DFT results

Formula & Symmetry & Functional & Result \\
\hline
Au$_4$Pt & No. 87 & hybrid DFT (HSE06) & density of states within about 0.2 eV of the Fermi level 0.265 states/eV per atom \\
Au2In3 & P-3m1 & DFT (r2SCAN) & energy of formation -0.23 eV/atom \\